DFT results

With r2SCAN-D4//ωB97X-D3(BJ), we obtain for gaseous TiPhCl3 (name: trichloro(phenyl)titanium) (remark: not checked against measurements) a vertical ionization potential of 9.31 eV, an adiabatic ionisation energy of 8.86 eV, a vertical electron affinity of 1.73 eV, an adiabatic electron affinity (AEA) of 2.13 eV and a negative-ion vertical detachment energy of 2.42 eV.
Calculations on wurtzite AlN with Zn on 16.7% of the cation sites and V on 8.33% of the cation sites (stress-free, one quasi-random Al36Zn8V4N48 cell, single domain) with GGA-PBEsol (remark: not checked against measurements; the gap is narrow, which makes responses unsure) yield a piezoelectric stress coefficient e33 of 1.48 C m⁻², a piezoelectric stress coefficient e31 of -0.52 C m⁻², a piezoelectric stress coefficient e15 of -0.25 C m⁻² and an effective e31 of a clamped film of -1.04 C m⁻².
Calculations on the CsCl-type RuAl Σ3 (112)[1-10] symmetric tilt boundary with S replacing Ru (with 1.15 solute atoms per square nanometre) with LAK + Landauer transport (remark: the same calculation in r2SCAN missed its lab check on pure metals' clean boundaries; may not be converged) yield a solute contribution to the specific grain boundary resistance of 0.278 fΩ m², a Sharvin-corrected specific resistance of 0.975 fΩ m², a 1 − T̄ (T̄ = mean electron transmission probability) of 57.1 % and an areal Landauer conductance of 0.5855 ×10¹⁵ S/m².
Calculations on the third intermediate in the aqueous cleavage of the Si-O bond of SiF3-OSiH3 (a cluster model of SiO2) by NH3 (3 further explicit waters, etchant at 1 mol/L, associative path; at this point: adduct) with B3LYP-D4/C-PCM yield an internuclear distance of the scissile Si–O bond to the leaving group of 1.925 Å, a length of the new Si-N bond of 1.949 Å and an angle θ between the newly formed bond and the bond to the leaving group (LG) of 85 deg.
Calculations on an N atom (bonded to 3 Si at 1.70 to 2.04 Å; 2.0 Å from the defect's centre; 1.8 Å into the amorphous Si3N4 from the interface at the N face (000-1) of Al0.25Ga0.75N) at a Si dangling bond (backed by three N) (charge -1; 1.0 Å into the amorphous Si3N4 from the interface at the N face (000-1) of Al0.25Ga0.75N) in a stack of polar-oriented Al0.25Ga0.75N with Si3N4 overlayers with r2SCAN ΔSCF on HSE06 geometries (remark: atoms' shifts narrowly missed their lab check; one small model of the interface; includes this model's interface dipole) yield a N 1s core-level shift (CLS) from the mean binding energy inside the Al0.25Ga0.75N in the absence of the defect of -0.74 eV.
With RPBE//rev-vdW-DF2, we obtain for SiH2N(C(CH3)(NCH3))(CH3)* → SiHN(C(CH3)(NCH3))(CH3)* + H* on the Ir(111) surface (remark: the saddle is mainly another motion than the bond's breaking) a transition-state energy relative to the adsorbed reactant of 0.03 eV.
Calculations on the gas-phase dissociation SnF(OH)2 → SnF(OH) + OH with PBE0-D3(BJ)//ωB97X-D3(BJ) (remark: not checked against measurements) yield a BDE(0 K) of 1.67 eV.
Calculations on the reaction Ru(dmpd)2 → Ru(dmpd)* + dmpd* (Ru(dmpd)2 = bis(2,4-dimethylpentadienyl)ruthenium) on amorphous HfO2 surface with an OH density of 6.7 nm⁻² (surface cell area 1.19 nm², p = 10 Pa) with transition-state theory on optB88-vdW//r2SCAN+rVV10 (remark: r2SCAN+rVV10 missed its lab check on sticking probabilities; a lower path may exist; crowded by its periodic images; one patch of a glass that a learned potential made; other bonds change too; the product can fall back, so it assumes a further step that takes 1 s; the saddle may be that of another motion; with estimated vibrations) yield a log10 of the net rate per site in s⁻¹ at 150 °C, ignoring competing reactions of -30.1, a log10 of the net rate per site in s⁻¹ at 250 °C, ignoring competing reactions of -24.6, a log10 of the net rate per site in s⁻¹ at 350 °C, ignoring competing reactions of -22.6 and a log10 of the net rate per site in s⁻¹ at 450 °C, ignoring competing reactions of -21.4.
Calculations on one Co atom on a free-standing pristine PtS2 monolayer with the octahedral 1T structure with HSE06+rVV10 on r2SCAN+rVV10 geometries (remark: the same calculation in r2SCAN+rVV10 missed its lab check) yield an adsorption energy at the most stable site, relative to the isolated atom (positive = bound) of 2.48 eV and a saddle-point energy for permeation relative to the free atom of 0.11 eV.
With optB88-vdW//r2SCAN+rVV10, we obtain for the reaction Ru(C5H5)* + H2 → RuH(C5H5)* + H* (with that H on an atom that held the fragment) on hydroxylated monoclinic ZrO2(-111), with 4.5 bridging OH per nm², carrying the product of O-H* + RuCp2 → O-Ru(C5H5)* + CpH (1.33 nm² cell) (remark: not checked against measurements; the precursor's own reaction is doubtful) a reaction energy to the adsorbed products, relative to the separated reactants of -0.43 eV.
Calculations on the reaction Si2Cl6(g) → SiCl3* + SiCl3* (dissociative adsorption; the two halves go to the two atoms of one dimer) at whichever two nearby dimer atoms give the lowest path (bare Si and bare Si) on 2×1-reconstructed clean Si(001) (2.36 nm² simulation cell) with rev-vdW-DF2//r2SCAN+rVV10 (remark: not checked against measurements) yield a reaction energy ΔE, separated reactants → product of -2.72 eV.
With r2SCAN on HSE06 geometries, we obtain for Ga on In's site in bixbyite In2O3 in Ia-3 (charge +1, spin 1/2, on the In site with 6 O at a mean 2.18 Å, about C1 symmetry, nucleus: In with 6 O at 2.12 to 2.32 Å, 4.85 Å from the atom with the most spin) an indium-115 quadrupole coupling constant eQV_zz/h of -96.5 MHz and a ∫(ρ↑ − ρ↓) dV over the atom's Voronoi cell of 0.000 electrons.
With r2SCAN+rVV10, we obtain for HfO2, tetragonal, S.G. P42/nmc, cation sites 6.25% Ba and 6.25% Mo (stress-free, Hf28Ba2Mo2O64 SQS supercell, one configuration) (remark: the tetragonal cell is distorted, and is tetragonal only on average) a mean Bader net atomic charge on barium of 1.55 e, a mean Bader net atomic charge on hafnium of 2.73 e, a mean Bader net atomic charge on molybdenum of 2.81 e and a mean Bader net atomic charge on oxygen of -1.33 e.
Calculations on Lu-doped tetragonal (P42/nmc) ZrO2 with Lu on 6.25% of cation sites and compensating vacancies on 1.56% of O sites (epitaxially strained to the (001) plane of the polar phase at 0% biaxial strain, in its own lowest-energy orientation, single Zr30Lu2O63 SQS) with r²SCAN (remark: not checked against measurements) yield a pseudocubic short-axis length of 5.082 Å, an intermediate axis length of the pseudocubic unit cell of 5.100 Å and a largest of the three pseudocubic cell lengths of 5.289 Å.
Calculations on self-trapped holes (a peroxide at charge +2) in amorphous In-Ga-Zn oxide (In:Ga:Zn = 1:1:2) (Fermi level at the conduction band minimum, against the perfect film) with DD-PBE0 (remark: a learned potential made the glass; not checked against measurements, and a related check on crystals missed) yield a standard deviation over sites at the top of the valence band of the formation energy (charge +2) of 0.21 eV.
With r2SCAN+rVV10, we obtain for a free-standing slab model of the anatase (I41/amd) TiO2 (001) surface containing 10 cation layers (uncovered surfaces) (remark: not checked against measurements) an average bond length d_avg of surface O coordinated to 2 metal atoms of 1.97 Å, an avg. Bader charge of surface O (CN = 2) of -1.10 e, an average bond length d_avg of surface O coordinated to 3 metal atoms of 1.94 Å and an avg. Bader charge of surface O (CN = 3) of -1.19 e.